First-principles data

crystal, symmetry, system, functional, result
RhSn2, I4/mcm, at 300 K, r2SCAN, Λ_median of heat-carrying phonons 13 nm; median velocity of the phonons responsible for heat conduction 2.3 km s⁻¹; median phonon scattering time for heat-carrying modes 5.5 ps
Ir3Si, No. 140, -, r2SCAN, square root of the per-axis mean-square displacement (MSD) of Ir at 0 K 0.027 Å; square root of the per-axis mean-square displacement (MSD) of Si at 0 K 0.048 Å
RePCl9, No. 2, -, r2SCAN+rVV10, square root of the per-axis mean-square displacement (MSD) of Re at 0 K 0.037 Å; square root of the per-axis mean-square displacement (MSD) of P at 0 K 0.053 Å; square root of the per-axis mean-square displacement (MSD) of Cl at 0 K 0.064 Å
lacunar spinel Ti4GaS8, -, -, r2SCAN, pressure derivative of the highest mode frequency 5.2 cm-1/GPa; Grüneisen parameter γ_i of the highest-wavenumber mode 0.94; lowest Grüneisen parameter among modes from 50 cm-1 upward 0.6; bulk modulus 70 GPa